DFT results

* tetragonal Ca₂Cd₂O₃S (P4/mmm): DFT (PBEsol) lattice constant a 3.629 Å, c-axis length 9.466 Å, calculated density 5.128 g/cm^3, mean nearest-neighbour distance 2.310 Å
* cubic barium silicide Ba₂Si (Fm3̄m), +1.5% equibiaxial strain in (001): CHGNet 0.3.0+D3(BJ) (machine-learned potential) E_strained − E_unstrained 2.583 meV/atom, mean in-plane stress σ∥ (positive = tensile) 0.703 GPa
* monoclinic Al₆P₄SbAs (Cm): DFT (PBEsol) lowest Γ-point phonon frequency excluding acoustic modes (imaginary reported as negative) 75.84 1/cm
* orthorhombic Ga₃AlSb₃As (Amm2), +2.4% equibiaxial strain in (001): DFT-LDA E_strained − E_unstrained 8.291 meV/atom, mean in-plane stress σ∥ (positive = tensile) 1.991 GPa
* trigonal AuCuSn₂ intermetallic (P3̄m1), +3% equibiaxial strain in (0001): MACE-MPA-0 (machine-learned potential) E_strained − E_unstrained 12.84 meV/atom, mean in-plane stress σ∥ (positive = tensile) 3.103 GPa
* NaS (P-62m), at 6 GPa: HSE06@PBE calculated smallest direct gap 2.913 eV
* ZrTiNb4Si12 (P2): RPBE DOS near EF (about ±0.4 eV) 0.276 states/eV per atom
* orthorhombic yttrium scandium indium nitride YScInN₃ (Imm2): DFT (PBEsol) (remark: doubtful) directionally averaged hole effective mass (harmonic mean) 0.614 m_0
* rhombohedral lutetium yttrium aluminum oxide LuYAl₂O₆ (R32): DFT (PBE) average volume per atom 10.3 Å3/atom
* trigonal copper zinc tin oxide Cu₂ZnSnO₄ (P3̄m1), P = 8 GPa: SevenNet-l3i5 (machine-learned potential) average volume per atom 12.8 Å3/atom
* Ta3VS10 (Pm): vdW-DF-C09 directionally averaged hole effective mass (harmonic mean) 1.313 m_0
* tetragonal scandium tantalum oxide ScTaO₄ (P4̄m2): RPBE (remark: doubtful: it includes the strain energy of another functional's geometry) formation energy -2.81 eV/atom
* orthorhombic tin tungsten molybdenum sulfide Sn₂WMoS₈ (Pmm2), -4.5% equibiaxial strain in (100): DFT-LDA DOS near EF (about ±0.4 eV) 0.357 states/eV per atom
* tetragonal sodium copper sulfide NaCu₄S₃ (P4/mmm): r2SCAN meta-GGA formation energy -0.47 eV/atom
* trigonal InScNP (P3m1): PET-OMat-S (machine-learned potential) lowest Γ-point phonon frequency excluding acoustic modes (imaginary reported as negative) 90.59 1/cm
* hexagonal rubidium sodium beryllium fluoride RbNaBeF₄ (P6₃), fixed KNaBeF₄ cell: DFT (PBEsol) electron effective mass m* 0.60 m_0
* tetragonal SnSi₄Ge₅ (I4̄), under uniaxial strain of +2% in the [100] direction: PET-OMat-S (machine-learned potential) E_strained − E_unstrained 2.683 meV/atom, tension-positive uniaxial stress 1.890 GPa
* monoclinic HfSn₂SiO₈ (Pm): DFT (PBEsol) average volume per atom 11.2 Å3/atom
* orthorhombic cesium copper sulfide CsCuS₂ (Cmcm): DFT-LDA (remark: without LO-TO splitting) maximum zone-center phonon frequency (no LO-TO splitting) 411 1/cm
* Cs2NaYCl6 (Fm-3m), at 1.5 GPa: DFT (PBEsol) (remark: doubtful) directionally averaged hole effective mass (harmonic mean) 1.595 m_0
* hexagonal MoSSe (P6̄m2): GFN1-xTB (tight binding) (remark: doubtful: it relaxed to a cell whose proportions differ from the given one's by over 8%) electron effective mass m* 0.81 m_0
* monoclinic CuInPCl (P2/m), P = 3 GPa: DFT (PBEsol) lattice constant a 6.365 Å, unit-cell parameter b 3.798 Å, c-axis length 9.139 Å, calculated density 5.555 g/cm^3, mean nearest-neighbour distance 2.422 Å
* cubic indium selenide InSe (F4̄3m): PBE+D3(BJ) average volume per atom 34.4 Å3/atom
* orthorhombic zirconium tungsten silicide ZrWSi (Ima2): DFT (PBE) DOS near EF (about ±0.2 eV) 0.540 states/eV per atom
* monoclinic cadmium mercury zinc sulfide Cd₃HgZnS₅ (Cm): r2SCAN meta-GGA average volume per atom 24.2 Å3/atom
* CoAuAl (P3m1): SevenNet-0 (machine-learned potential) average volume per atom 14.4 Å3/atom
* orthorhombic hafnium cobalt nickel silicide Hf₂CoNi₃Si₄ (C222): DFT (PBEsol) lattice constant a 5.230 Å, unit-cell parameter b 9.630 Å, c-axis length 5.228 Å, calculated density 8.885 g/cm^3, mean nearest-neighbour distance 2.356 Å, shortest Co nearest-neighbour distance 2.230 Å
* tetragonal cadmium copper oxide CdCuO₂ (P4/mmm): DFT (PBEsol) average volume per atom 11.3 Å3/atom
* Li2Cd2NSb (R3m): PET-OMat-S (machine-learned potential) lowest Γ-point phonon frequency excluding acoustic modes (imaginary reported as negative) -90.26 1/cm
* tetragonal ScPb₂SbO₆ (P4/mmm): DFT (PBE) lattice constant a 5.785 Å, c-axis length 4.118 Å, calculated density 8.157 g/cm^3, mean nearest-neighbour distance 2.181 Å, shortest Sb nearest-neighbour distance 1.970 Å, longest Sb–X distance (X = first-shell neighbor) 2.059 Å
* HfZr2TiO8 (P-42m): DFT (PBE) (remark: doubtful) directionally averaged hole effective mass (harmonic mean) 2.411 m_0
* rhombohedral In₃GaSbP₃ (R3m), -1.5% equibiaxial strain in (0001), other strain components zero: DFT-LDA E_strained − E_unstrained 5.905 meV/atom, mean in-plane stress σ∥ (positive = tensile) -2.498 GPa